First-principles data

| crystal | case | theory | remark | result |
|---|---|---|---|---|
| Cl interstitial in amorphous Ga-Zn-O (Ga:Zn = 5:1) | site where the -1 charge state is a chloride anion, Cl coordinated to one Ga at 2.30 Å and two Zn at 2.33 and 2.81 Å, EF at the conduction band edge, with respect to 1/2 Cl2 | HSE06 (relaxed in HSE06) | a learned potential made the glass; not checked against measurements; one site in one model; includes a lasting rearrangement of the glass | defect formation energy, q = -1 -0.86 eV |
| N_O defect in a-In-Ga-Zn-O with a cation ratio of In:Ga:Zn = 5:1:3 | at an O site originally bonded to In at 2.07 Å, Zn at 2.15 Å, In at 2.23 Å, In at 2.34 Å, Fermi level at the conduction band minimum, against ½N2 and ½O2 | DD-PBE0 | a learned potential made the glass; not checked against measurements, and a related check on crystals missed; a single hole may be bound too weakly; one site in one model; may include the glass's own relaxation | defect formation energy, q = 0 4.47 eV |
| CH3CH2C on tetragonal MoSi2(112) with Si termination | - | rev-vdW-DF2 | this method missed its lab check | ΔE_form (ref. CH4(g) and H2(g)) 1.90 eV |
| CH on O/Rh(111) at an O precoverage of 7.9 atoms/nm² | 1.01 nm² of surface per periodic cell | optB88-vdW//rev-vdW-DF2 | the same calculation in rev-vdW-DF2 missed its lab check on clean surfaces; the layer rearranges into a higher form than its reference, and a lower one may exist; the search may have missed a lower arrangement of the layer | ΔE_form (ref. CH4(g) and H2(g)) 1.51 eV; coverage-induced change in adsorption energy from the clean surface (positive if weaker) 0.86 eV |
| CC(CF3)O/Ir(211) | - | rev-vdW-DF2 | this method missed its lab check | formation energy referenced to gas-phase CH4, H2O, HF and H2 4.63 eV |
| COOH on Ni-terminated δ-Ni2Si(100), axes b < a < c | - | r²SCAN+rVV10//rev-vdW-DF2 | the same calculation in rev-vdW-DF2 missed its lab check | ΔEf (vs. H2O(g), CH4(g), H2(g)) 1.33 eV |
| BBB* on Al-terminated Al3Ti(110) | - | optB88-vdW//rev-vdW-DF2 | the same calculation in rev-vdW-DF2 missed its lab check; the surface itself rearranges | ΔE_form (ref. BH3(g) and H2(g)) -1.67 eV |
| CH3C(CH3)N* on Si-terminated NiSi2(111) | - | optB88-vdW//rev-vdW-DF2 | the same calculation in rev-vdW-DF2 missed its lab check | ΔEf (vs. CH4(g), NH3(g), H2(g)) 2.13 eV |
| NH2* on Si-terminated CoSi2(111) | - | r²SCAN+rVV10//rev-vdW-DF2 | the same calculation in rev-vdW-DF2 missed its lab check | ΔE_form (ref. NH3(g) and H2(g)) -1.07 eV |
| CCHCHCHC adsorbed on Al-terminated θ-CuAl2(001) | - | optB88-vdW//rev-vdW-DF2 | the same calculation in rev-vdW-DF2 missed its lab check | ΔE_form (ref. CH4(g) and H2(g)) 5.75 eV |
| CH2NCH adsorbed on Ni/Si-terminated NiSi(111) | - | RPBE//rev-vdW-DF2 | the same calculation in rev-vdW-DF2 missed its lab check | ΔEf (vs. CH4(g), NH3(g), H2(g)) 3.08 eV |
| cyclo[CCCCHCH] adsorbed on Sc/Si-terminated ScSi(010) (axes c < a < b) | - | rev-vdW-DF2 | this method missed its lab check | ΔE_form (ref. CH4(g) and H2(g)) 5.95 eV |
| F interstitial in amorphous In-Ga-Zn-O (In:Ga:Zn = 1:2:1) | site of a three-coordinate fluoride anion at charge -1, F bound to two Zn atoms at 1.98 and 2.10 Å and one Ga at 1.99 Å, Fermi energy at the conduction band edge, with respect to ½F2 | HSE06 (relaxed in HSE06) | a learned potential made the glass; not checked against measurements; one site in one model | defect formation energy, q = -1 -3.23 eV |
| SiHI2* on Si-terminated Mo3Si(110) | - | optB88-vdW//rev-vdW-DF2 | the same calculation in rev-vdW-DF2 missed its lab check; some starts fell apart, so it may be short-lived | ΔEf (vs. HI(g), SiH4(g), H2(g)) -3.33 eV |
| SiF2N(CH3)2 adsorbed on Si-terminated IrSi(011) (axes b < a < c) | - | optB88-vdW//rev-vdW-DF2 | the same calculation in rev-vdW-DF2 missed its lab check | formation energy, gas references CH4, NH3, SiH4, HF and H2 -3.66 eV |
| WCl2/W(110) | - | r²SCAN+rVV10//rev-vdW-DF2 | the same calculation in rev-vdW-DF2 missed its lab check | energy of formation from W(s), HCl(g) and H2(g) -2.91 eV |
| F on O's site in amorphous In-Ga-Zn oxide (In:Ga:Zn = 1:3:6) | at an O site originally bonded to Ga at 1.79 Å, Zn at 1.90 Å, Zn at 2.00 Å, Fermi level at the conduction band minimum, against ½F2 and ½O2 | DFT (r2SCAN) | a learned potential made the glass; not checked against measurements; one site in one model; a lower form of another sort isn't counted | defect formation energy, q = +1 -0.63 eV |
| Cl-doped amorphous In-Ga-O (one Cl_O, In:Ga = 2:1) | site-averaged, EF at the CBM, relative to ½Cl2 and ½O2 | hybrid DFT (HSE06) | a learned potential made the glass; not checked against measurements; some sites trap no further electrons | defect formation energy, q = +1 1.95 eV |
| CH3N(C)CH adsorbed on Ni(111) | - | optB88-vdW//rev-vdW-DF2 | the same calculation in rev-vdW-DF2 missed its lab check | ΔEf (vs. CH4(g), NH3(g), H2(g)) 4.03 eV |
| Cl_O defect in a-In-Ga-Zn-O with a cation ratio of In:Ga:Zn = 2:3:1 | O site, d(O–Ga) = 1.94, 2.06 Å and d(O–In) = 2.23, 2.37 Å in the defect-free cell, EF = E_CBM, chemical potentials from ½Cl2 and ½O2 | hybrid DFT (HSE06) | a learned potential made the glass; not checked against measurements; one site in one model; includes a lasting rearrangement of the glass | defect formation energy, q = -1 2.28 eV |
| interstitial H atom near the interface of Al2O3 with GaN(0001) | 3.5 Å into the GaN from interface 2, the N face, (000-1), of GaN against Al2O3, bonded to 1 N at charge +1, bonded to 3 Ga at charge -1, Fermi level at the VBM of GaN, against H2 molecules | DFT (r2SCAN) | one site in one model; the H stays a proton, with its electrons on the stack's own atoms; not checked against measurements | formation energy (q = 0) 2.77 eV |
| adsorbed SiI on the Ru/Si-terminated (110) surface of CsCl-type RuSi | - | optB88-vdW//rev-vdW-DF2 | the same calculation in rev-vdW-DF2 missed its lab check | ΔEf (vs. SiH4(g), HI(g), H2(g)) -1.50 eV |
| N_O defect in a-In-Ga-Zn-O with a cation ratio of In:Ga:Zn = 3:1:2 | O site, original bond lengths Ga–O 1.85 Å, Zn–O 2.02 and 2.05 Å, In–O 2.11 Å, EF at the CBM, referenced to ½N2 and ½O2 | hybrid DFT (HSE06) | a learned potential made the glass; not checked against measurements, and a related check on crystals missed; one site in one model | defect formation energy, q = -1 4.16 eV |
| Ta((CH3)3CN)(CH3NCH2)(N(CH3)2)2 adsorbed on Si-terminated TaSi2(10-12) | - | optB88-vdW//rev-vdW-DF2 | the same calculation in rev-vdW-DF2 missed its lab check | E_f (vs. Ta(s), CH4(g), NH3(g), H2(g)) 5.19 eV |